DFT results

According to HSE06, the francium silver copper telluride FrAg₂CuTe₂ in C2/m (remark: doubtful: it relaxed to a cell whose proportions differ from the given one's by over 8%) has a computed energy gap of 2.87 eV.